Calculated properties

[r²SCAN+rVV10] (110)-oriented Mo with a (2×1) superstructure of O in threefold hollows (one O per two surface Mo atoms), reaction Hf(NMe2)4 → C8H23HfN4* + H* (by C-H scission, on the surface's metal atoms; Hf(NMe2)4 = tetrakis(dimethylamido)hafnium) at a full inhibitor layer of (dimethylamino)trimethylsilane (bound by SiMe3(NMe2) → SiC3H9* + C2H6N*; 1.1 per nm²), 1.82 nm² periodic slab model (remark: the inhibitors move aside, over an unknown barrier): transition-state Bader charge of the reacting Mo atom = 0.69 e, transition-state Bader charge of the reacting C atom = 0.29 e, transition-state Bader charge of the reacting H atom = -0.26 e
[r²SCAN+rVV10] bare TiN(100) surface, reaction Mo(CO)6 → Mo(CO)5* + CO* at a full inhibitor layer of trichloro(propyl)silane (bound by Si(nPr)Cl3 → SiC3H7Cl2* + Cl*; 1.7 per nm²), less one molecule per cell,, 1.78 nm² periodic slab model (remark: its electronic state is in doubt): transition-state Bader charge of the reacting Mo atom = 1.39 e, transition-state Bader charge of the reacting C atom = 0.81 e